rhombohedral MgCdS2 [R3m] (absolute temperature 300 K) was studied in DFT-r2SCAN, where its lattice thermal conductivity κ_L equals 13 W/m·K, its κ_L (isotopically pure) equals 14 W/m·K, its κ_ph with boundary scattering for 100 nm grains equals 7.1 W/m·K, its phonon thermal diffusivity equals 8.4 mm²/s, its volumetric heat capacity at constant volume equals 1.56 MJ/(m³ K) and its anharmonic linewidth/frequency (heat-capacity-weighted, %) equals 1.1.
tetragonal Sr2CuFeO3S [P4/nmm] (absolute temperature 300 K) was studied in DFT-r2SCAN, where its median group velocity of heat-carrying phonons along the direction of lowest thermal conductivity equals 3.1 km s⁻¹ and its median relaxation time of heat-carrying phonons along the lowest-κ direction equals 24 ps.
Within DFT-r2SCAN, tetragonal K2ZnP2O7 [P4_2/mnm] is found to have an rms thermal displacement of O atoms parallel to c at 298 K of 0.105 angstrom and an rms vibrational amplitude of oxygen in a direction perpendicular to c at 298 K of 0.115 angstrom.
Within HSE06 + SOC, conduction-band electrons in trigonal ZrSeS [P3m1] is found to have a Seebeck coefficient S at T = 900 K and doping concentration 1e+18 cm⁻³ of -726 μV/K, a Seebeck coefficient S at T = 900 K and doping concentration 1e+19 cm⁻³ of -554 μV/K, a Seebeck coefficient S at T = 900 K and doping concentration 1e+20 cm⁻³ of -358 μV/K and a Seebeck coefficient S at T = 900 K and doping concentration 1e+21 cm⁻³ of -173 μV/K.